First-principles data

When trigonal PbSiCSn [P3m1] is calculated with GGA-PBE, the density of states within about 0.4 eV of the Fermi level is 0.339 states/eV per atom.

We ran GGA-PBE on hexagonal Na8InAg3Pb4 [P-6m2] and found that its density of states within about 0.4 eV of the Fermi level is 0.407 states/eV per atom.

We ran GGA-PBEsol on orthorhombic Zr5CrN6 [Pmmm] (in the unit cell of Zr5TiN6) and found that its density of states within about 0.4 eV of the Fermi level is 0.337 states/eV per atom, its spin polarisation near the Fermi level is 6.22 % and its largest spin moment on one atom is 2.288 μB.

When InB2N3 [C2/m] is calculated with LDA, the density of states within about 0.4 eV of the Fermi level is 0.082 states/eV per atom.

We ran GGA-PBE on monoclinic TaNb3W4Mo4 [Cm] (-1.5% uniaxial deformation along [100]) (remark: doubtful: the k-mesh, or the interpolation on it, may be too coarse) and found that its density of states within about 0.4 eV of the Fermi level is 0.561 states/eV per atom.

We ran r²SCAN on monoclinic Ru4PdNi3Si4 [Pm] (-1% uniaxial deformation along [010]) and found that its density of states within about 0.4 eV of the Fermi level is 0.672 states/eV per atom, its energy relative to the unstrained cell is 1.044 meV/atom and its uniaxial stress, positive in tension is -2.576 GPa.

When hexagonal Zr3Al3C5 [P6_3/mmc] (under 6 GPa) is calculated with LDA, the density of states within about 0.4 eV of the Fermi level is 0.094 states/eV per atom.

We ran rev-vdW-DF2 on orthorhombic FeSe [Cmme] ((001) plane strained biaxially by +0.5%) and found that its density of states within about 0.4 eV of the Fermi level is 0.657 states/eV per atom, its largest spin moment on one atom is 1.384 μB, its energy relative to the unstrained cell is 0.296 meV/atom and its mean in-plane stress, positive in tension is 0.542 GPa.

We ran PW91 on hexagonal MoP [P6_3/mmc] (initial structure: P63/mmc) and found that its density of states within about 0.4 eV of the Fermi level is 0.415 states/eV per atom.

When orthorhombic TaTiGe2 [Immm] is calculated with rev-vdW-DF2, the density of states within about 0.4 eV of the Fermi level is 0.486 states/eV per atom.

We ran PBE+D3(BJ) on trigonal Sn4Se5Te3 [P3m1] and found that its density of states within about 0.4 eV of the Fermi level is 0.459 states/eV per atom.

When rhombohedral TiTaNb2Ru8 [R3m] is calculated with r2SCAN+rVV10, the density of states within about 0.4 eV of the Fermi level is 1.131 states/eV per atom.

When tetragonal V2Al [P4_2/mnm] is calculated with GGA-PBE, the density of states within about 0.4 eV of the Fermi level is 1.005 states/eV per atom.

When tetragonal NaPb5 [P-42_1m] is calculated with GGA-PBEsol, the density of states within about 0.4 eV of the Fermi level is 0.421 states/eV per atom.

When tetragonal Ru2Co2Cu3Al7 [P4mm] (under 12 GPa) is calculated with LDA (VWN), the density of states within about 0.4 eV of the Fermi level is 0.382 states/eV per atom.

When rhombohedral Al4Ta3C6 [R-3m] is calculated with PBE+rVV10L, the density of states within about 0.4 eV of the Fermi level is 0.212 states/eV per atom.

When rhombohedral Ti6NbN7 [R-3m] is calculated with r²SCAN, the density of states within about 0.4 eV of the Fermi level is 0.422 states/eV per atom.

When tetragonal MnNi3Al2 [I4/mmm] (I4/mmm ordering, 67% unlike pairs) is calculated with LDA, the density of states within about 0.4 eV of the Fermi level is 0.621 states/eV per atom, the spin polarisation near the Fermi level is -22.51 % and the largest spin moment on one atom is 3.035 μB.

When Mo3ReS8 [Imm2] is calculated with r²SCAN, the density of states within about 0.4 eV of the Fermi level is 0.229 states/eV per atom.

We ran GGA-PBEsol on V2Al5 [P4/mbm] (+1% biaxial strain in the (001) plane) and found that its density of states within about 0.4 eV of the Fermi level is 0.613 states/eV per atom, its energy relative to the unstrained cell is 2.844 meV/atom and its mean in-plane stress, positive in tension is 2.721 GPa.

We ran GGA-PBEsol on tetragonal Fe5B2Sn [I4/mcm] and found that its density of states within about 0.4 eV of the Fermi level is 0.862 states/eV per atom, its spin polarisation near the Fermi level is -42.20 % and its largest spin moment on one atom is 2.091 μB.

When LaThRu6B4 [P6/mmm] is calculated with GGA-PBEsol, the density of states within about 0.4 eV of the Fermi level is 0.691 states/eV per atom.

We ran GGA-PBE on trigonal Ti3Ta3Al2C4 [P3m1] ((10-10) biaxial strain, ε_∥ = +1%, ε_⊥ = 0) and found that its density of states within about 0.4 eV of the Fermi level is 0.327 states/eV per atom, its energy relative to the unstrained cell is 3.188 meV/atom and its mean in-plane stress, positive in tension is 4.416 GPa.

When orthorhombic Hf2ZrNbO8 [Pmm2] ((010) plane strained biaxially by +2.4%) is calculated with LDA (remark: doubtful), the density of states within about 0.4 eV of the Fermi level is 0.256 states/eV per atom.